DFT results

RhIrSr [Imma] / MS-B86bl / energy of formation -0.1 eV/atom
Zr4Ti3NbGe4 [I-42m] / vdW-DF2 / energy of formation -0.5 eV/atom
ZrHfCSe [P-6m2] / vdW-DF-C09 (remark: doubtful: it includes the strain energy of another functional's geometry) / energy of formation -1.3 eV/atom
ZnAuMg [Pm] / AM05 (remark: doubtful: it includes the strain energy of another functional's geometry) / energy of formation -0.3 eV/atom